Li2Ga2S2TeSe (P1)
functional: PET-OMat-S (machine-learned potential)
enthalpy of mixing ΔH_mix from the Cc end members LiGaSTe and LiGaSSe: 5.016 meV per atom